Mn3Co3Sn2 (P4mm), ε_[100] = +0.75%, uniaxial by PBEsol (remark: not the ground state) => c-axis length 7.146 Å, mass density 9.135 g/cm3, average nearest-neighbor distance 2.575 Å, min. Mn–1NN distance 2.538 Å, longest Mn–X distance (X = first-shell neighbor) 2.720 Å, avg. transverse strain ε_T -0.273 %